Computed values

Al3NiPdPtZr3 (space group P-6); r2SCAN+rVV10; electronic density of states near the Fermi level (within about 0.2 eV): 0.335 states/eV per atom